Task: estimate the r²SCAN result for W₂Co₂Cs₄N₇ in P1̄.
Answer: density 5.59 g/cm³, energy above competing phases 100 meV/atom and cohesive energy 4.50 eV/atom

Task: estimate the r²SCAN result for TaIrSr₂O₆ in P2₁/c.
Answer: density 8.48 g/cm³, energy above competing phases 10 meV/atom and cohesive energy 6.23 eV/atom

Task: estimate the r2SCAN+rVV10 result for TaZnCuTe₄ in I222.
Answer: density 6.46 g/cm³, energy above competing phases 80 meV/atom and cohesive energy 3.77 eV/atom

Q: What does r2SCAN+D4 give for W₇TiSe₈S₈ in P3m1?
A: The density is 7.86 g/cm³, the energy above competing phases is 61 meV/atom and the states at Fermi level is 0.18 per eV per atom.

Task: estimate the r²SCAN result for Sn₄In₇Zn₄MoP₁₆ in P4̄.
Answer: density 4.63 g/cm³, energy above competing phases 84 meV/atom and cohesive energy 3.24 eV/atom

Task: estimate the r²SCAN result for YPd in Pm-3m.
Answer: density 7.58 g/cm³, energy above competing phases 34 meV/atom, cohesive energy 5.00 eV/atom and states at Fermi level 0.56 per eV per atom

Task: estimate the r²SCAN result for Ni₅Nb₂Si₃P₃S₂ in P3m1.
Answer: density 5.53 g/cm³, energy above competing phases 54 meV/atom, cohesive energy 5.09 eV/atom and states at Fermi level 0.45 per eV per atom

Task: estimate the r²SCAN result for Pd₃SbS₅ in P2₁2₁2₁.
Answer: density 5.70 g/cm³, energy above competing phases 93 meV/atom, cohesive energy 3.60 eV/atom and states at Fermi level 0.25 per eV per atom

Task: estimate the r²SCAN result for Cu3Zr8N12 in R-3m.
Answer: density 5.70 g/cm³, energy above competing phases 129 meV/atom, cohesive energy 6.32 eV/atom and states at Fermi level 0.56 per eV per atom

Q: What does r²SCAN give for SnInBr₃ in Pnma?
A: The density is 4.55 g/cm³, the energy above competing phases is 33 meV/atom and the cohesive energy is 2.72 eV/atom.

Task: estimate the r2SCAN+rVV10 result for In₃Mg in Pm3̄m.
Answer: density 6.41 g/cm³, energy above competing phases 11 meV/atom, cohesive energy 2.51 eV/atom and states at Fermi level 0.32 per eV per atom

Measurements on Bi2Ni3S2 (parkerite, Pmc21) find a density of 8.4 g/cm³.
Task: estimate the r2SCAN+rVV10 result for Bi₂Ni₃S₂ in C2/m.
Answer: density 8.66 g/cm³, energy above competing phases -19 meV/atom, cohesive energy 4.05 eV/atom and states at Fermi level 0.29 per eV per atom